Computed values

r2SCAN+rVV10//rev-vdW-DF2 run on the reaction Ta((CH3)3CN)(N(CH3)2)3* → Ta((CH3)3CN)(CH3NCH2)(N(CH3)2)2* + H* on Si-terminated TaSi2(10-12) (remark: the same calculation in rev-vdW-DF2 missed its lab check) finished: ETS − EIS, with the adsorbed reactant as initial state = 1.41 eV, apparent activation energy relative to the gas-phase reactant = -1.17 eV
RPBE//rev-vdW-DF2 run on the reaction CHNH* → HCN* + H* on Si-terminated tetragonal WSi2(112) finished: ETS − EIS, with the adsorbed reactant as initial state = 1.01 eV
r2SCAN+rVV10//rev-vdW-DF2 run on the reaction MoOCl4* → MoOCl3* + Cl* on Si-terminated tetragonal MoSi2(112) precovered with 16.9 Si per nm², 1.24 nm² cell (remark: the same calculation in rev-vdW-DF2 missed its lab check on clean surfaces' barriers; the surface itself rearranges; the layer rearranges into a lower form than its reference; the layer has a lower arrangement that the search missed; the saddle has no imaginary mode on a rigid slab; counts from the reactant's rearranged layer; the saddle is mainly another motion than the bond's breaking) finished: ETS − EIS, with the adsorbed reactant as initial state = 0.33 eV
rev-vdW-DF2 run on C2H2* -> CHC* + H* on IrSi(011) with Si termination, in the b < a < c setting (remark: this method missed its lab check) finished: ETS − EIS, with the adsorbed reactant as initial state = 1.27 eV, apparent activation energy relative to the gas-phase reactant = -0.97 eV
optB88-vdW//rev-vdW-DF2 run on O-loss step HCHO* → CH2* + O* on the ScSi(010) slab (Sc/Si-terminated, bulk cell edges c < a < b) (remark: the same calculation in rev-vdW-DF2 missed its lab check) finished: ETS − EIS, with the adsorbed reactant as initial state = 1.07 eV, apparent activation energy relative to the gas-phase reactant = -1.14 eV
rev-vdW-DF2 run on the reaction Ta(CH3)2* → Ta(CH2)(CH3)* + H* on Al-terminated Al3Ta(110) (remark: this method missed its lab check; the barrier may be too low, as DFT didn't follow the whole path) finished: ETS − EIS, with the adsorbed reactant as initial state = 0.59 eV
rev-vdW-DF2 run on reaction cyclo[C(C(C)(CH2))CCC(CH2)CHCH]* → cyclo[C(CH2)CCCCHCH]* + CH2CC* on Ru(10-15) (remark: this method missed its lab check) finished: ETS − EIS, with the adsorbed reactant as initial state = 1.45 eV
RPBE//rev-vdW-DF2 run on decomposition of adsorbed SiFCH3 to adsorbed CH3 and adsorbed SiF on Ni/Si-terminated NiSi(111) finished: ETS − EIS, with the adsorbed reactant as initial state = 1.16 eV
rev-vdW-DF2 run on surface reaction (CH3)3CNH_ads → (CH3)3CN_ads + H_ads on single-crystal W(110) (remark: this method missed its lab check) finished: ETS − EIS, with the adsorbed reactant as initial state = 0.29 eV
r2SCAN+rVV10//rev-vdW-DF2 run on H atom transfer from adsorbed CH2NH2 to the Al-terminated θ-CuAl2(001) surface, leaving CH2NH* (remark: the same calculation in rev-vdW-DF2 missed its lab check) finished: ETS − EIS, with the adsorbed reactant as initial state = 0.95 eV
rev-vdW-DF2 run on reaction Al(N(CH3)2)(CH3)2* → Al(N(CH3)2)(CH3)* + CH3* on Mo(321) (remark: this method missed its lab check) finished: ETS − EIS, with the adsorbed reactant as initial state = 0.06 eV, apparent activation energy relative to the gas-phase reactant = -2.96 eV
optB88-vdW//rev-vdW-DF2 run on surface reaction CH3C(C)NH2_ads → CH2C(C)NH2_ads + H_ads on single-crystal Co(0001) (remark: the same calculation in rev-vdW-DF2 missed its lab check; the program warned about an electronic state) finished: ETS − EIS, with the adsorbed reactant as initial state = 1.13 eV
RPBE//rev-vdW-DF2 run on reaction cyclo[CH2CH2CH2CH2CH2]* → cyclo[CH2CH2CH2CH2CH]* + H* on Mo/N-terminated β-Mo2N(001) (remark: the reactant is unbound in this method, so this means little) finished: ETS − EIS, with the adsorbed reactant as initial state = 0.91 eV
rev-vdW-DF2 run on reaction N2* → 2 N* on Hf/N-terminated HfN(100) (remark: this method missed its lab check; the program warned about an electronic state; a much lower path may exist; an earlier saddle may be higher) finished: ETS − EIS, with the adsorbed reactant as initial state = 2.60 eV, apparent activation energy relative to the gas-phase reactant = 1.91 eV
optB88-vdW//rev-vdW-DF2 run on the reaction IrO(cod)* → Ir(cod)* + O* on Ir(211), cod: 1,5-cyclooctadiene (remark: the same calculation in rev-vdW-DF2 missed its lab check) finished: ETS − EIS, with the adsorbed reactant as initial state = 0.23 eV
r2SCAN+rVV10//rev-vdW-DF2 run on reaction Ti(CH3C(CH3)O)* → Ti* + CH3C(CH3)O* on Si-terminated C49-TiSi2(021) (axes a < c < b) (remark: the same calculation in rev-vdW-DF2 missed its lab check; the saddle has no imaginary mode on a rigid slab) finished: ETS − EIS, with the adsorbed reactant as initial state = 1.32 eV
RPBE//rev-vdW-DF2 run on the reaction Co(CO)3(NO)* → Co(CO)2(NO)* + CO* on Si-terminated CoSi2(111) precovered with 16.1 Si per nm², 1.12 nm² cell (remark: the reactant is unbound in this method, so this means little) finished: ETS − EIS, with the adsorbed reactant as initial state = 1.05 eV
optB88-vdW//rev-vdW-DF2 run on decomposition of adsorbed Ti(NH3)F2 to adsorbed TiF2 and adsorbed NH3 on N/Ti-terminated TiN(100) (remark: the same calculation in rev-vdW-DF2 missed its lab check) finished: ETS − EIS, with the adsorbed reactant as initial state = 0.56 eV
r2SCAN+rVV10//rev-vdW-DF2 run on reaction cyclo[CH2CH2CH2CHCHCH]* → chd* + H* on Al-terminated RuAl(100), chd: 1,3-cyclohexadiene (remark: the same calculation in rev-vdW-DF2 missed its lab check) finished: ETS − EIS, with the adsorbed reactant as initial state = 1.22 eV
rev-vdW-DF2 run on surface reaction Ni(CH3N(CH3)CH2CHN(CH3)CH3)(ads) → Ni(ads) + CH3N(CH3)CH2CHN(CH3)CH3(ads) on NiAl(110), Al/Ni-terminated (remark: this method missed its lab check; the saddle has no imaginary mode on a rigid slab; DFT didn't follow the whole path) finished: ETS − EIS, with the adsorbed reactant as initial state = 1.23 eV
r2SCAN+rVV10//rev-vdW-DF2 run on the reaction CH2CC* → CHCC* + H* on Si-terminated PtSi(011) (axes b < a < c) (remark: the same calculation in rev-vdW-DF2 missed its lab check; the barrier may be too low, as DFT didn't follow the whole path) finished: ETS − EIS, with the adsorbed reactant as initial state = 1.82 eV
r2SCAN+rVV10//rev-vdW-DF2 run on decomposition of chemisorbed or physisorbed SiClF3 to surface-bound SiF3 and Cl on Co/Si-terminated CoSi(100) (remark: the same calculation in rev-vdW-DF2 missed its lab check; DFT didn't follow the whole path; the slab's lower magnetic state isn't used) finished: ETS − EIS, with the adsorbed reactant as initial state = 0.45 eV, apparent activation energy relative to the gas-phase reactant = -0.09 eV
rev-vdW-DF2 run on surface reaction CH3CH(CH3)NC(CH3)N_ads → CH3C(CH3)NC(CH3)N_ads + H_ads on single-crystal Cu(111) (remark: this method missed its lab check) finished: ETS − EIS, with the adsorbed reactant as initial state = 0.98 eV
RPBE//rev-vdW-DF2 run on TiH(CH3)Cl2(a) → Ti(CH3)Cl2(a) + H(a) on the Al-terminated (110) face of Al3Ti finished: ETS − EIS, with the adsorbed reactant as initial state = 0.77 eV
rev-vdW-DF2 run on CH3CC(a) → CH2CC(a) + H(a) on the Si-terminated (10-12) face of NbSi2 (remark: this method missed its lab check) finished: ETS − EIS, with the adsorbed reactant as initial state = 1.17 eV
rev-vdW-DF2 run on decomposition of chemisorbed or physisorbed CH3N(CH)CH2CH2N(CH3)CH3 to surface-bound CH3N(CH)CH2CH2N(CH2)CH3 and H on Al/Co-terminated CoAl(110) (remark: this method missed its lab check) finished: ETS − EIS, with the adsorbed reactant as initial state = 0.91 eV
optB88-vdW//rev-vdW-DF2 run on Al–F bond cleavage (Al(CH3CH(CH2)CH3)2F* → Al(CH3CH(CH2)CH3)2* + F*) on the Al termination of γ-TiAl(110) (remark: the same calculation in rev-vdW-DF2 missed its lab check) finished: ETS − EIS, with the adsorbed reactant as initial state = 0.60 eV, apparent activation energy relative to the gas-phase reactant = -1.17 eV
RPBE//rev-vdW-DF2 run on the reaction SiCl3I* → SiCl3* + I* on Ru/Si-terminated CsCl-type RuSi(110) (remark: the reactant is unbound in this method, so this means little) finished: ETS − EIS, with the adsorbed reactant as initial state = 0.64 eV
rev-vdW-DF2 run on surface reaction SiHN(C(CH3)(NCH3))(CH3)(ads) → SiN(C(CH3)(NCH3))(CH3)(ads) + H(ads) on NiSi2(111) with Si termination (remark: this method missed its lab check) finished: ETS − EIS, with the adsorbed reactant as initial state = 0.45 eV
RPBE//rev-vdW-DF2 run on reaction Ta((CH3)3CNH2)N* → TaN* + (CH3)3CNH2* on N-terminated ε-TaN(10-11) finished: ETS − EIS, with the adsorbed reactant as initial state = 1.66 eV
rev-vdW-DF2 run on reaction Al(N(CH3)2)2(MeCp)* → Al(N(CH3)2)(MeCp)* + N(CH3)2* on Al/Sc-terminated Al3Sc(111) (remark: this method missed its lab check) finished: ETS − EIS, with the adsorbed reactant as initial state = 0.58 eV, apparent activation energy relative to the gas-phase reactant = -1.61 eV
rev-vdW-DF2 run on the reaction CH3O* → HCHO* + H* on Rh(111) (remark: this method missed its lab check) finished: ETS − EIS, with the adsorbed reactant as initial state = 0.58 eV